DFT results

When Si9N11 (space group P6/m) is calculated with DFT-r2SCAN, the shear elastic modulus is 100 GPa and the Young modulus is 255 GPa.
We ran r2SCAN+U on Mg2Ni2Ta2O9 (space group Pbcn) and found that its shear elastic modulus is 82 GPa and its Young modulus is 211 GPa.